Simulation summary

intermetallic Ca4Ag2InGa (space group R-3m, No. 166), Hg substitutional on Ga, 1 in every 4 substituted / HSE12s / N(E) within ~0.4 eV of EF 0.539 states/eV per atom
MgLa4Co (space group F-43m), Fe substituting for Co, 1 in 4 / OFR2 / N(E) within ~0.4 eV of EF 1.151 states/eV per atom
indium antimonide (InSb) (space group Cmcm, No. 63), Mn substitutional on In (site 1 of 2), 16.7% Mn substitution / HSE / N(E) within ~0.4 eV of EF 0.298 states/eV per atom / degree of spin polarisation around EF 5.39 % / net spin magnetic moment per cell 4.801 Bohr magnetons / max. atomic spin moment ms 4.739 Bohr magnetons
SrRh2SiAs (space group I4mm, No. 107), neutral antisite Si on the Rh sublattice, 25 atoms per supercell / HISS / N(E) within ~0.4 eV of EF 0.280 states/eV per atom
Mg2HfIn (space group P4/mmm), W substituting for Hf, 1 in 8 / GGA-PBEsol / N(E) within ~0.4 eV of EF 0.438 states/eV per atom
zirconium aluminum nitride (Zr5Al3N) (space group P6_3/mcm, No. 193), C substitutional on N, 1 in every 4 substituted / GGA-PBEsol / N(E) within ~0.4 eV of EF 0.716 states/eV per atom
lead oxide (PbO2) (space group Pnma, No. 62), Cd substitutional on Pb, 6.25% Cd substitution / r2SCAN+rVV10 / N(E) within ~0.4 eV of EF 0.652 states/eV per atom
BaCaZnIn (space group F-43m), Na substituting for Ca, 1 in 8 / rev-vdW-DF2 (remark: doubtful) / N(E) within ~0.4 eV of EF 0.753 states/eV per atom